r2SCAN gives O_i point defect near the interface of a-HfO2 on a-SiO2 (a-SiO2, 5.0 Å from interface 1, bonding 1 O + 1 Si (charge 0) / 2 Si (charge -2)) (remark: one site in one model; the same calculation in HSE06 missed its lab check) a 0/-2 CTL referenced to the VBM of amorphous HfO2 of 2.64 eV. HISS predicts that O vacancy with 2 added F atoms near the amorphous HfO2/amorphous Al2O3 interface (0.1 Å into the a-Al2O3 from interface 1) (remark: one site in one model; includes a wider rearrangement of the stack; involves a charge at which the stack's own anions bond to each other; its depth differs with its charge; the same calculation in HSE06 missed its lab check) has a +2/0 CTL referenced to the VBM of amorphous HfO2 of 1.87 eV.